Simulation summary

Crystal, Case, Method, Remark, Result
"hydroxylated α-Al2O3(0001), with 15.3 bridging OH per nm²", "reaction O-H* + (O)2MoCl3* → (O)3MoCl2* + HCl (later ligand exchange; following O-H* + MoCl5 → O-MoCl4* + HCl and then O-H* + O-MoCl4* → (O)2MoCl3* + HCl; the grafted Mo is bonded to two O and one OH of the surface), 1.37 nm² cell", RPBE//r2SCAN+rVV10, r2SCAN+rVV10 missed its lab check on barriers; a higher saddle may lie on the way, "energy barrier measured from an intermediate 0.70 eV; reverse barrier from an intermediate 0.49 eV; overall activation energy, largest rise from any state to a later one, with desorption included 0.70 eV"
pristine (10-10) facet of β-phase Si₃N₄, "etch step SOCl2(g) → Cl (on 1 Si) + SOCl (on 1 N), with the surface's N-Si parted (SOCl2 breaking its S-Cl bond), 1.32 nm² surface cell", r2SCAN+rVV10, not checked against measurements; no saddle was found, activation energy Ea referenced to the path's starting point 0.00 eV
clean Ru(0001) surface, "reaction Si(nPr)Cl3 → SiC3H7* + Cl* + Cl* + Cl* (Si(nPr)Cl3 = trichloro(propyl)silane), 1.01 nm² supercell", RPBE//r2SCAN+rVV10, r2SCAN+rVV10 missed its lab check on barriers, activation energy from the adsorbed state 0.67 eV; apparent activation energy relative to the separated reactants 1.41 eV
bare TiN(100) slab, "reaction [C2H3O2]* + MoOF4 → F* + [C2H3O2]MoOF3* at a full inhibitor layer of acetic acid (bound by AcOH → C2H3O2* + ½ H2; 5.6 per nm²), 1.78 nm² supercell", optB88-vdW//r2SCAN+rVV10, "not checked against measurements; its electronic state is in doubt; the adsorbed precursor is ionized, so this holds only at about one per cell", activation energy from the adsorbed state 0.66 eV
clean Mo(110) surface, "reaction MoCl5 → MoCl5* (between the inhibitors) at a full inhibitor layer of butylamine (bound by BuNH2 → C4H10N* + ½ H2; 5.9 per nm²), 1.54 nm² supercell", r2SCAN+rVV10, "not checked against measurements; the adsorbed precursor is ionized, so this holds only at about one per cell; the inhibitors move aside, over an unknown barrier; the top may be a constrained point on the way into the layer", activation energy from the adsorbed state 1.95 eV
amorphous SiO₂ with an OH coverage of 4.1 nm⁻², "etch step (*O)3Si(OH) + FNO(g) → (*O)3SiF + OH(NO)(g) (FNO replacing OH), initial Si site coordination: 4 O at 1.59/1.61/1.64/1.65 Å, A_cell = 1.45 nm²", r2SCAN+rVV10, "this method missed its lab check on barriers; a lower path may exist; one patch of a glass that a learned potential made; one site of one small amorphous model; the saddle may be that of another motion; the surface is metastable, as it has a lower form", "activation barrier relative to the adsorbed state 0.66 eV; ETS relative to the separated reactants 0.09 eV; backward barrier from the adsorbed product state 0.79 eV; overall energy barrier, desorption included (largest energy rise from any state to any later state) 0.66 eV"
"Si(001)-2×1, otherwise covered with H, at +3.0% in-plane strain", "reaction Cl* + H* → HCl(g) (recombinative desorption) at the two atoms of one dimer (Si-Cl and Si-H), 2.51 nm² surface cell", rev-vdW-DF2//r2SCAN+rVV10, r2SCAN+rVV10 missed its lab check on barriers; no saddle was found, barrier height 2.79 eV
bare W(110), "reaction C5H13O2Si* + H2O → C5H14O3Si + H* at a full inhibitor layer of trimethoxy(propyl)silane (bound by Si(nPr)(OMe)3 → SiC5H13O2* + CH2O* + ½ H2; 2.0 per nm²), 1.48 nm² cell", rev-vdW-DF2//r2SCAN+rVV10, r2SCAN+rVV10 missed its lab check on layers' densities and losses; a lower path may exist; other bonds change too; the reference surface relaxed to a lower form, activation energy from the adsorbed state 1.20 eV; apparent activation energy relative to the separated reactants 0.90 eV
bare C54-TiSi2(001), "reaction Mo(NMe2)4 → C8H23MoN4* + H* (by C-H scission; Mo(NMe2)4 = tetrakis(dimethylamido)molybdenum), 1.57 nm² cell", RPBE//r2SCAN+rVV10, r2SCAN+rVV10 missed its lab check on barriers; other bonds change too; the slab has a lower form, activation energy from the adsorbed state 0.78 eV; apparent activation energy relative to the separated reactants -0.14 eV
otherwise clean Ge(001)-2×1, "reaction SiH2* → SiH* + H* (decomposition of an adsorbed fragment; the group's H moves to a surface Ge atom that is two bonds from its site) bridging the two atoms of one dimer (Ge and Sn), 2.56 nm² cell", rev-vdW-DF2//r2SCAN+rVV10, r2SCAN+rVV10 missed its lab check on barriers; the surface rearranged as it relaxed, "energy barrier measured from the start of the path 1.08 eV; activation energy of the reverse reaction 0.58 eV; energetic span δE, max(Ej − Ei) with state j after state i 1.08 eV"
clean Rh(111) surface, "reaction aniline → C6H6N* + H* (by C-H scission), 0.99 nm² supercell", rev-vdW-DF2//r2SCAN+rVV10, r2SCAN+rVV10 missed its lab check on barriers; its electronic state is in doubt; r2SCAN+rVV10's magnetism here may be an artefact, activation energy from the adsorbed state 1.20 eV; apparent activation energy relative to the separated reactants -1.64 eV
OH-terminated 4H-SiC(0001) (one OH per surface Si atom), "reaction O-H* + MoF6 → O-MoF5* + HF, 0.98 nm² supercell", r2SCAN+rVV10, this method missed its lab check on barriers; a higher saddle may lie on the way; an electron probably moves on adsorption; on the hexagonally stacked one of this polytype's two terraces, activation energy from the adsorbed state 0.20 eV